Computed values

We ran PBEsol ΔSCF on r2SCAN+rVV10 geometries on a surface Hf atom (bonded to 6 O, and to Cl of the adsorbate; 3.5 Å below the adsorbate-free surface's top heavy atom) beside reacted Si2Cl6 (split into Cl5FSi2 (with F from the slab, on Hf) and Cl (on Hf)) on amorphous HfO2 with 6.7 F per nm² (coverage 0.84 per nm²) (remark: its lab check passed, but had no case like this; one small patch, and a learned potential made the glass; the surface is metastable, as it has a lower form; its calibration, in a metal, may not carry over; other products may be lower; less sure for a transition metal in a compound) and found that its core-level Hf 4f7/2 binding energy (from the vacuum level of the adsorbate-free surface, calibrated to one measured line) is 21.86 eV.